Simulation summary

| crystal | symmetry | functional | result |
|---|---|---|---|
| trigonal SrMgCdBr₆ | P-31c | r2SCAN+rVV10 | Vzz at the Sr nucleus -0.54 ×10²¹ V/m²; asymmetry parameter η of the Sr EFG tensor 0.00; magnitude of e²qQ/h at the Sr site 3.99 MHz; frequency of the uppermost Sr NQR line 0.665 MHz; Vzz at the Mg nucleus -0.021 ×10²¹ V/m²; asymmetry parameter η of the Mg EFG tensor 0.00 |
| tetragonal Fe₂PdAu | P4/mmm | r2SCAN | DOS(EF) 0.57 per eV per atom |
| CdGeN2 | I-42d | r2SCAN | conduction-band density-of-states effective mass 0.15 m_0; NC (300 K) 1.4e+18 cm⁻³; E_CB2 − E_CB1 2.40 eV; hole eff. mass 1.2 m_0; hole density-of-states effective mass 2.5 m_0; valence band effective density of states Nv at 300 K 9.7e+19 cm⁻³ |
| orthorhombic LaCrTe₃ | Pnma | HSE06 | calculated minimum vertical gap between the valence and conduction bands 0.37 eV |